First-principles data

compound  space group  system  functional  remark  ω_max(Γ) [1/cm]
LaPdGaAl₂  Imm2  -  MACE-MPA-0 (machine-learned potential)  without LO-TO splitting  300
TiIrCoAl  F4̄3m  4 GPa  r²SCAN  without LO-TO splitting  340
SnGe₂STe₂  P3m1  2 GPa  GGA-PBEsol  without LO-TO splitting  212
GeSi5C5Sn  P3m1  at 10 GPa  r²SCAN  without LO-TO splitting  933
Ca3As2P  P-62m  +0.75% uniaxial strain along [0001]  GGA-PBEsol  without LO-TO splitting  398
Zr5Ru3  P4/mmm  -0.75% uniaxial strain along [110]  HSE  without LO-TO splitting  263
Heusler VRu₂Si  -  10 GPa  HSE  not the ground state; without LO-TO splitting  320
Sr₄SSe₃  P4/mmm  -  GGA-PBEsol  without LO-TO splitting  221
MgCaO2  R-3m  -2.4% biaxial strain in the (0001) plane  LDA  without LO-TO splitting  553
SrScPt₂Zn  I4̄m2  -  HSE  without LO-TO splitting  252
AgHg2AlS4  I-42m  -  GGA-PBEsol  without LO-TO splitting  415
A15 W  -  (110)-plane biaxial strain: +2.4%, cell clamped out of plane  GGA-PBEsol  without LO-TO splitting  232
Ba₃CdO₄  Cmmm  at the lattice parameters of Ba₃SrO₄  GGA-PBEsol  without LO-TO splitting  404
PtSe2  Fd-3m  -  GGA-PBEsol  without LO-TO splitting  225
CsRbBi₂S₄  C2  sheared by +1.2% between the [100] and [010] axes  HSE  without LO-TO splitting  316
Pb4MgS5  R-3m  -  GGA-PBEsol  without LO-TO splitting  276
GaSbO₄  C2/m  -  SevenNet-l3i5 (machine-learned potential)  without LO-TO splitting  875
Zr₂Fe₂Al  Immm  -1.5% axial strain in the [100] direction  GGA-PBEsol  without LO-TO splitting  360
HfTaNbIr  F4̄3m  -  r²SCAN  without LO-TO splitting  208
CuAl₄InO₈  R3m  at the lattice parameters of CuAl₄GaO₈  GGA-PBEsol  without LO-TO splitting  788
HgP2  P63/mmc  at 4 GPa  r2SCAN+D3(BJ)  without LO-TO splitting  533
CdZn3Se4  R3m  +2.4% biaxial strain in the (11-20) plane  BLYP  without LO-TO splitting  217
MgHg₄S₄Se  R3m  -  GGA-PBEsol  without LO-TO splitting  348
Cu₂CdSiSeTe₃  Cm  -3% axial strain in the [100] direction  HISS  without LO-TO splitting  409